compound	space group	functional	result
bilayer Ruddlesden-Popper Sr3Mo2O7	-	DFT-r2SCAN	elongation of the Wulff shape 1; flatness of the equilibrium crystal shape 1.3; fractional area of the dominant set of symmetry-equivalent faces on the Wulff polyhedron 38 %; mean specific surface energy of the Wulff polyhedron 1.10 J/m²; formation energy at a particle size of 5 nm -2.576 eV per atom; equilibrium crystal shape (ECS) sphericity Ψ 0.89
K5AgO2Se	#123	r2SCAN+rVV10	elongation of the Wulff shape 1.41; flatness of the equilibrium crystal shape 1; fractional area of the dominant set of symmetry-equivalent faces on the Wulff polyhedron 67 %; mean specific surface energy of the Wulff polyhedron 0.36 J/m²; formation energy at a particle size of 5 nm -1.084 eV per atom; equilibrium crystal shape (ECS) sphericity Ψ 0.862
Ba8Ca3Nb5O24	#139	DFT-r2SCAN	elongation of the Wulff shape 1.1; flatness of the equilibrium crystal shape 1; fractional area of the dominant set of symmetry-equivalent faces on the Wulff polyhedron 40 %; mean specific surface energy of the Wulff polyhedron 0.98 J/m²; formation energy at a particle size of 5 nm -3.052 eV per atom; equilibrium crystal shape (ECS) sphericity Ψ 0.96
NbTeSe	#160	r2SCAN+rVV10	elongation of the Wulff shape 1; flatness of the equilibrium crystal shape 4.09; fractional area of the dominant set of symmetry-equivalent faces on the Wulff polyhedron 59 %; mean specific surface energy of the Wulff polyhedron 0.432 J/m²; formation energy at a particle size of 5 nm -0.656 eV per atom; equilibrium crystal shape (ECS) sphericity Ψ 0.69
CdRh2O4	Fd-3m	r2SCAN+rVV10	elongation of the Wulff shape 1; flatness of the equilibrium crystal shape 1; mean specific surface energy of the Wulff polyhedron 1.962 J/m²; formation energy at a particle size of 5 nm -0.898 eV per atom; equilibrium crystal shape (ECS) sphericity Ψ 0.97
TaNb2VSe8	R3m	r2SCAN+rVV10	elongation of the Wulff shape 1; flatness of the equilibrium crystal shape 4.41; fractional area of the dominant set of symmetry-equivalent faces on the Wulff polyhedron 54 %; mean specific surface energy of the Wulff polyhedron 0.40 J/m²; formation energy at a particle size of 5 nm -0.845 eV per atom
Li3Ba3In	#63	DFT-r2SCAN	elongation of the Wulff shape 1.06; flatness of the equilibrium crystal shape 1.037; fractional area of the dominant set of symmetry-equivalent faces on the Wulff polyhedron 28 %; mean specific surface energy of the Wulff polyhedron 0.38 J/m²; formation energy at a particle size of 5 nm -0.060 eV per atom; equilibrium crystal shape (ECS) sphericity Ψ 0.96
BaCuTeF	#129	r2SCAN+rVV10	elongation of the Wulff shape 1; flatness of the equilibrium crystal shape 1.06; fractional area of the dominant set of symmetry-equivalent faces on the Wulff polyhedron 54 %; mean specific surface energy of the Wulff polyhedron 0.54 J/m²; formation energy at a particle size of 5 nm -2.064 eV per atom; equilibrium crystal shape (ECS) sphericity Ψ 0.93